DFT results

When He diffusing interstitially in wolfram (space group Pm-3n) (p(He) = 1 bar, dilute-solution approximation, compound formation neglected) is calculated with PBEsol + harmonic transition-state theory on rescaled r²SCAN geometries and vibrations (remark: not checked against measurements; rough, as the barrier is comparable to kT), the log₁₀[Φ/(atoms m⁻¹ s⁻¹)] at 100 °C is -59.1, the log₁₀[Φ/(atoms m⁻¹ s⁻¹)] at 400 °C is -25.6 and the log₁₀[Φ/(atoms m⁻¹ s⁻¹)] at 800 °C is -10.0.